| Compound | Space group | System | Theory | Remark | Energy of formation [eV] |
|---|---|---|---|---|---|
| trigonal VMoC | P3m1 | neutral vanadium vacancy defect, 27-atom cell, from the pure elements | HSE06 hybrid DFT | doubtful: it includes the strain energy of another functional's geometry | 4.62 |
| Nb3MoRu2 | P4/mmm | neutral Nb-on-Ru antisite, 24-atom cell, from the pure elements | PET-OMat-S (machine-learned potential) | - | -0.13 |
| AgCu5 | P4/mmm | neutral Cu vacancy (site 1 of 3), 54-atom cell, Ag-rich | r2SCAN+D4 | - | 1.31 |
| Y4InS2 | P21/m | neutral Y interstitial, 28-atom cell, from the pure elements | HSE06 hybrid DFT | doubtful: it includes the strain energy of another functional's geometry | 3.79 |
| rhombohedral AuSn$_2$Sb | R3m | neutral tin interstitial, 28-atom cell, from the pure elements | SevenNet-l3i5 (machine-learned potential) | doubtful: the cell, or its vacuum, may be too small for this result | 0.65 |
| La2Ni4GaSi3 | P-4m2 | neutral Ga-on-Ni antisite (site 2 of 3), 30-atom cell, from the pure elements | HSE06 hybrid DFT | doubtful: it includes the strain energy of another functional's geometry | -0.03 |
| tetragonal Ti$_2$Ta$_2$Co | I4/mmm | neutral antisite tantalum on the cobalt sublattice, 25-atom cell, from the pure elements | SOGGA | doubtful: it includes the strain energy of another functional's geometry | 0.99 |
| W3Si5C8 | Pm | neutral C vacancy (site 8 of 8), 64-atom cell, from the pure elements | GGA-PBEsol | - | 1.08 |
| orthorhombic KCuHfS$_3$ | Cmcm | neutral copper vacancy defect, 36-atom cell, from the pure elements | HSE06 hybrid DFT | doubtful: it includes the strain energy of another functional's geometry | 1.76 |
| tetragonal MgCdZnO$_3$ | P$\bar{4}$m2 | neutral antisite zinc on the magnesium sublattice, 48-atom cell, from the pure elements | SevenNet-0 (machine-learned potential) | - | 2.39 |
| monoclinic In$_6$N$_2$P$_3$Sb | Pm | neutral nitrogen vacancy defect (site 2 of 2), 24-atom cell, from the pure elements | r2SCAN meta-GGA | - | 0.84 |
| CdHg3Zn2S6 | P3m1 | neutral S-on-Hg antisite (site 3 of 3), 36-atom cell, from the pure elements | SOGGA | doubtful: it includes the strain energy of another functional's geometry | 2.10 |
| Hf4TiS4Se6 | P3m1 | neutral Hf vacancy (site 1 of 4), 45-atom cell, from the pure elements | rVV10 | - | 6.66 |
| Hg6ZnSe3Te4 | Cm | neutral Se interstitial, 42-atom cell, from the pure elements | DFT-LDA | doubtful: it includes the strain energy of another functional's geometry | 1.02 |
| tetragonal Nb$_6$WZn | I4/mmm | neutral tungsten vacancy defect, 32-atom cell, from the pure elements | PET-OMat-S (machine-learned potential) | - | 1.75 |
| Ti6Al2O | Fm-3m | neutral O vacancy, 36-atom cell, from the pure elements | r2SCAN+D3(BJ)-ATM | - | 6.22 |
| tetragonal ordered SrZr$_{0.5}$Ti$_{0.5}$O$_3$ | I4/m | neutral oxygen vacancy defect (4-fold site), 30-atom cell, from the pure elements | SevenNet-l3i5 (machine-learned potential) | - | 5.87 |
| tetragonal ordered Hf$_{0.5}$Zr$_{0.5}$O$_2$ | I4$_1$md | neutral hafnium vacancy defect, 24-atom cell, from the pure elements | optB86b-vdW | doubtful: it includes the strain energy of another functional's geometry | 17.26 |
| monoclinic Al$_2$B$_4$N$_5$As | Cm | neutral aluminum vacancy defect (site 2 of 2), 24-atom cell, from the pure elements | HSE06 hybrid DFT | doubtful: it includes the strain energy of another functional's geometry | 5.85 |
| orthorhombic ordered Mg$_{0.5}$Cd$_{0.5}$Se | Pmc2$_1$ | neutral selenium vacancy defect (site 2 of 2), 32-atom cell, from the pure elements | SevenNet-l3i5 (machine-learned potential) | - | 3.25 |
| rhombohedral Ta$_4$Mo$_2$RuCo | R$\bar{3}$m | neutral tantalum vacancy defect (next to 1 Co, 4 Mo and 3 Ru), 32-atom cell, from the pure elements | HSE06 hybrid DFT | doubtful: it includes the strain energy of another functional's geometry | 5.32 |
| rhombohedral ordered Ta$_{0.25}$Nb$_{0.75}$W$_{0.75}$Mo$_{0.25}$ | R3m | neutral antisite molybdenum on the niobium sublattice (next to 6 Nb and 2 W), 32-atom cell, from the pure elements | MS-B86bl | doubtful: it includes the strain energy of another functional's geometry | -0.23 |
| rhombohedral B$_5$SbAs$_4$ | R3m | neutral arsenic vacancy defect (site 2 of 4), 30-atom cell, from the pure elements | GGA-PBEsol | - | 5.77 |
| trigonal Rh$_2$Au$_3$Zn$_4$ | P$\bar{3}$m1 | neutral gold vacancy defect (next to 3 Au, 4 Rh and 7 Zn), 36-atom cell, from the pure elements | PET-MAD-S 1.6 (machine-learned potential) | - | 0.68 |
| Ta5Cr | Cmmm | neutral Cr vacancy, 24-atom cell, Ta-rich | r2SCAN+rVV10 | - | 2.96 |
| BaYPt2P2 | P-3m1 | neutral Ba vacancy, 24-atom cell, from the pure elements | GGA-PBEsol | - | 3.82 |
| rhombohedral KNa$_2$ScBr$_6$ | R3 | neutral bromine vacancy defect (next to 1 Sc), 40-atom cell, from the pure elements | r2SCAN meta-GGA | - | 3.92 |
| Sr3LaPt8 | Cm | neutral Sr vacancy (next to 3 La, 12 Pt and 1 Sr), 36-atom cell, from the pure elements | HSE06 hybrid DFT | doubtful: it includes the strain energy of another functional's geometry | 1.33 |
| Mg2CdZn3S6 | Cm | neutral Cd-on-Mg antisite (site 2 of 2), 24-atom cell, from the pure elements | GGA-PBEsol | doubtful: it relaxed to a cell whose proportions differ from the given one's by over 8% | 1.62 |
| orthorhombic BaCaCdSb$_2$ | Cmc2$_1$ | neutral barium vacancy defect, 30-atom cell, from the pure elements | r2SCAN+D3(BJ)-ATM | doubtful: it includes the strain energy of another functional's geometry | 4.56 |
| pyrochlore Ca$_2$Sb$_2$O$_7$ | - | neutral calcium vacancy defect, 44-atom cell, from the pure elements | GGA-PBEsol | - | 9.26 |
| Hf$_3$C$_2$Sn MAX phase | - | neutral boron interstitial defect, 36-atom cell, from the pure elements | r2SCAN meta-GGA | - | 2.92 |